Formula & Symmetry & Functional & Remark & Highest Γ-point phonon frequency [cm⁻¹] \\
\hline
Eu3(BO3)2 & C2/c & r2SCAN & without LO-TO splitting & 1242 \\
CrTi$_2$(PO$_4$)$_3$ & C2/c & r²SCAN+U & has imaginary modes; without LO-TO splitting & 1074 \\
Tl2PbBe2F8 & R-3m & r²SCAN+rVV10 & has imaginary modes; without LO-TO splitting & 831 \\
Sc2Fe3Si & P63/mmc & r2SCAN & without LO-TO splitting & 362 \\
Sr$_5$Al$_3$F$_{19}$ & I4/m & r2SCAN & has imaginary modes; without LO-TO splitting & 715 \\
La$_3$AuGeSe$_7$ & P6$_3$ & r²SCAN+rVV10 & without LO-TO splitting & 298 \\
Sr3Mn2NbO9 & P-3m1 & r²SCAN+U & without LO-TO splitting & 843 \\
alpha-Pb$_3$O$_2$(SO$_4$) & - & r²SCAN+rVV10 & without LO-TO splitting & 1139 \\
Ba$_3$AlS$_4$Cl & Pnma & r²SCAN+rVV10 & without LO-TO splitting & 504 \\
Ni(BF$_4$)$_2$ & C2/c & r²SCAN+U+rVV10 & without LO-TO splitting & 1262 \\
orthorhombic NbO(PO$_4$) & - & r2SCAN & has imaginary modes; without LO-TO splitting & 1219 \\
BaErAgS3 & C2/m & r2SCAN & without LO-TO splitting & 293 \\
NaCaVO$_4$ & Cmcm & r2SCAN & has imaginary modes; without LO-TO splitting & 887 \\
Rb$_6$I$_5$ & C2/m & r²SCAN+rVV10 & without LO-TO splitting & 87 \\
CaNi$_2$(PO$_4$)$_2$ & R-3 & r²SCAN+U & has imaginary modes; without LO-TO splitting & 1188 \\
BiTiBO$_5$ & C2/c & r2SCAN & has imaginary modes; without LO-TO splitting & 925 \\
C6H8MnN10O2 & Aea2 & r²SCAN+rVV10 & without LO-TO splitting & 3333 \\
SrZrO3 & Imma & r2SCAN & without LO-TO splitting & 798 \\
Au2InTe3 & Cc & r²SCAN+rVV10 & without LO-TO splitting & 171 \\
CrWO$_3$ & P2$_1$/c & r²SCAN+U & without LO-TO splitting & 654 \\
Ba2CrO5 & C2/m & r2SCAN & without LO-TO splitting & 942 \\
Tl$_2$PbCu(NO$_2$)$_6$ & Fmmm & r2SCAN & without LO-TO splitting & 1383 \\
KYGeS4 & P2_1 & r²SCAN+rVV10 & without LO-TO splitting & 427 \\
Pd3TlH & Pm-3m & r2SCAN & without LO-TO splitting & 371 \\